First-principles data

GGA-PBEsol predicts that triclinic AgCLiO3 [P1, No. 1] (50% unlike-species pairs, P1 ordering) has an energy relative to the P21 order with 67% unlike pairs of 11.74 meV/atom.